First-principles data

Formula & Space group & System & Method & Remark & net spin within the atom's Voronoi cell [electrons] \\
\hline
3C-silicon carbide & F-43m & Zn at the Si position ($\mathrm{Zn_{Si}}$), 3C polytype, charge 0, spin 1, about C3v symmetry, nucleus: Si with 4 C at 1.84 to 1.90 Å, 3.74 Å from the atom with the most spin, mean of 3 alike & DD-PBE0 on HSE06 geometries & - & 0.005 \\
hexagonal La2O3 & P-3m1 & N on O's site next to interstitial H, charge -1, spin 1/2, on the O site with 6 La at a mean 2.73 Å, about C3v symmetry, nucleus: La with 7 O at 2.30 to 2.78 Å, 4.6 Å from the atom with the most spin, mean of 3 alike & r²SCAN on HSE06 geometries & this charge is never the stable one & 0.007 \\
monoclinic hafnia & - & Ca-Nb pair ($\mathrm{Ca_{Hf}}$–$\mathrm{Nb_{Hf}}$), charge -2, spin 1/2, about C1 symmetry, nucleus: O with 3 Hf at 2.08 to 2.28 Å and 1 Nb at 2.27 Å, 2.27 Å from the atom with the most spin & r²SCAN on HSE06 geometries & - & 0.031 \\
germanium & - & Ga–vacancy pair ($\mathrm{Ga_{Ge}}$–$\mathrm{V_{Ge}}$), at the measured lattice, charge -2, spin 1/2, about Cs symmetry, nucleus: Ge with 4 Ge at 2.45 to 2.47 Å, 4.3 Å from the atom with the most spin, mean of 2 alike & r²SCAN on HSE06 geometries & probably depends on the cell's size; sensitive to the k-mesh & 0.033 \\
HZO & Pc & C-F pair ($\mathrm{C_{O}}$–$\mathrm{F_{O}}$), polar orthorhombic phase, Hf and Zr in alternate (001) planes, charge 0, spin 1/2, on the O site with 1 Hf and 2 Zr at a mean 2.11 Å and the O site with 2 Hf and 2 Zr at a mean 2.19 Å, about C1 symmetry, nucleus: Hf with 6 O at 2.07 to 2.31 Å and 1 C at 2.26 Å, 2.26 Å from the atom with the most spin & PBEsol on HSE06 geometries & this charge is never the stable one & 0.041 \\
cubic yttria & Ia-3 & Cu at the Y position ($\mathrm{Cu_{Y}}$), charge -1, spin 1/2, on the Y site with 6 O at a mean 2.28 Å, about C1 symmetry, nucleus: Y with 6 O at 2.24 to 2.33 Å, 3.57 Å from the atom with the most spin & PBEsol on HSE06 geometries & - & 0.003 \\
rutile stannic oxide & P4$_{2}$/mnm & Hg at the Sn position ($\mathrm{Hg_{Sn}}$), charge +1, spin 1/2, about C2h symmetry, nucleus: Sn with 6 O at 2.05 to 2.11 Å, 3.65 Å from the atom with the most spin, mean of 4 alike & r²SCAN on HSE06 geometries & - & 0.000 \\
gallium(III) arsenide & - & Os at the Ga position ($\mathrm{Os_{Ga}}$), charge 0, spin 1/2, about C3v symmetry, nucleus: As with 4 Ga at 2.45 Å, 6.12 Å from the atom with the most spin, mean of 3 alike & r²SCAN on HSE06 geometries & sensitive to the k-mesh & 0.009 \\
aluminum nitride & - & Li at the Al position ($\mathrm{Li_{Al}}$), charge 0, spin 1, about Cs symmetry, nucleus: Al with 4 N at 1.87 to 1.89 Å, 1.89 Å from the atom with the most spin, mean of 2 alike & r²SCAN on HSE06 geometries & - & -0.003 \\
bixbyite indium(III) oxide & - & Zr-vacancy pair ($\mathrm{Zr_{In}}$–$\mathrm{V_{In}}$), charge -1, spin 1/2, on the In site with 6 O at a mean 2.18 Å and the In site with 6 O at a mean 2.19 Å, about C1 symmetry, nucleus: Zr with 6 O at 1.97 to 2.26 Å, part of the defect, 5.37 Å from the atom with the most spin & DFT-HSE06 & this charge is never the stable one & 0.000 \\
zinc-blende GaP & F-43m & Ti on Ga's site, charge 0, spin 1/2, about D2 symmetry, nucleus: P with 4 Ga at 2.35 to 2.36 Å, 5.97 Å from the atom with the most spin, mean of 4 alike & PBEsol on HSE06 geometries & another electronic state than HSE06's & 0.003 \\
alpha-aluminum oxide & R-3c & Si-Zn pair ($\mathrm{Si_{Al}}$–$\mathrm{Zn_{Al}}$), charge +1, spin 1/2, about C1 symmetry, nucleus: Si with 6 O at 1.73 to 1.88 Å, part of the defect, 3.23 Å from the atom with the most spin & DD-PBE0 on HSE06 geometries & - & 0.000 \\